Simulation summary

Compound & Space group & Theory & Remark & Result \\
\hline
Cs4Ag2AsP & #38 & DFT-r2SCAN & - & r2SCAN gap without SOC 1.21 eV \\
Cs2WOCl5 & #107 & r²SCAN+U+rVV10 & - & ΔHf -1.86 eV atom⁻¹ \\
Co6ZnAs4 & #187 & DFT-r2SCAN & - & Co 3d electron count per atom (filled states) 8.0; normalized first moment of the occupied Co 3d projected density of states about EF -1.97 eV; Zn 3d electron count per atom (filled states) 10; normalized first moment of the occupied Zn 3d projected density of states about EF -7.92 eV; As 4s electron count per atom (filled states) 1.6; normalized first moment of the occupied As 4s projected density of states about EF -12.54 eV \\
Rh4GeAs3 & #6 & DFT-r2SCAN & metallic, and in good metals electrons carry most of the heat & bulk/shear modulus ratio 2.38; speed of longitudinal sound waves 5.36 km/s; transverse wave speed cT 2.78 km/s; average sound velocity 3.12 km/s; Debye temperature (ΘD) 373 K; minimum phonon thermal conductivity 0.98 W m-1 K-1 \\
Cs2CaThS4 & #10 & DFT-HSE06 & - & calculated bandgap 2.97 eV \\
SmNi2Sb2 & #129 & DFT-r2SCAN & - & CIELAB lightness L* 77; CIELAB red-green coordinate a* -1; CIELAB b* (+ yellow, − blue) 4; C* (CIELAB color) 4 \\
SrNi3As2 & #12 & DFT-r2SCAN & - & incompressibility 80 GPa \\
Zn2AlCr3Se8 & #166 & DFT-HSE06 & - & calculated smallest direct gap 1.95 eV \\
YSc2Ni3 & #123 & DFT-r2SCAN & - & minimum Sc–Ni interatomic distance 2.69 Å; minimum Y–Ni interatomic distance 2.94 Å \\
Pd14AgSn & P4/mmm & DFT-r2SCAN & - & calculated Eg^SOC 0.00 eV \\
C16H14N2O3S2 & P-1 & r²SCAN + spin-orbit coupling & - & spin-orbit-induced spin splitting in the valence band 0.00 meV; coefficient α of the SOC-induced valence-band spin splitting 0.00 eV Å; spin-orbit-induced spin splitting in the conduction band 0.00 meV; k-linear conduction-band spin-splitting coefficient 0.00 eV Å \\
YNiZnSi2 & #119 & DFT-r2SCAN & - & interband contribution to ε2 at 0.5 eV 3.7; interband contribution to ε2 at 0.75 eV 45; interband contribution to ε2 at 1 eV 27; interband contribution to ε2 at 1.25 eV 19; interband contribution to ε2 at 1.5 eV 25; interband contribution to ε2 at 2 eV 15 \\
La2AgIn & #123 & DFT-r2SCAN & - & minimum La–Ag interatomic distance 3.32 Å; minimum La–In interatomic distance 3.42 Å \\
Li3IBr2 & #44 & DFT-HSE06 & - & calculated bandgap 5.31 eV \\
Mg5Pd6Sn & #65 & DFT-r2SCAN & - & absorption cross section per particle volume (C_abs/V) for a small sphere immersed in water, 400 to 700 nm 34 μm²/μm³; absorption cross section per particle volume (C_abs/V) for a small sphere immersed in water, 700 to 1350 nm 2.7 μm²/μm³ \\
Zr2Al3 & #83 & DFT-r2SCAN & - & average interband contribution to Im(ε) in the 800–2500 nm range 37 \\
Ta3SiTe6 & Pnma & r²SCAN+rVV10 & - & V/N 26.0 Å³/atom \\
Ba4Sn2F & I4/mmm & DFT-r2SCAN & - & Fermi-level density of states g(EF) in the presence of SOC 0.57 per eV per atom \\
MnNi2AuN & #123 & DFT-r2SCAN & - & average Bader volume of Mn 9.3 Å3; average Bader volume of Ni 10.1 Å3; average Bader volume of Au 19.9 Å3; average Bader volume of N 8.5 Å3 \\
Li3Ce2ScSe6 & #12 & DFT-r2SCAN & - & effective mass of electrons 0.82 m_e \\
Cu2CdI2Br2 & P2 & r²SCAN+rVV10 & - & energy above hull (E_hull) 78 meV per atom; cohesive energy 2.69 eV atom⁻¹; mass density 5.27 g/cm3; E_form (SOC) -0.473 eV atom⁻¹ \\
K3Sn2Br7 & #139 & r²SCAN+rVV10 shifted to the HSE06 gap & - & n(0) 2.25; optical permittivity ε_opt 5.05; refractive index at a wavelength of 589 nm 2.42; birefringence Δn at long wavelengths 0.319; refractive-index anisotropy at 589 nm 0.266; threshold energy for direct absorption of 1 per micrometer 1.24 eV \\
Ca2Cu3O5 & #71 & r²SCAN+U & - & magnetic moment 0.00 μB per atom \\
V2FeRuSb2 & #6 & DFT-r2SCAN & - & volume scaling exponent of the magnetic moment 8.38; incompressibility K 116 GPa \\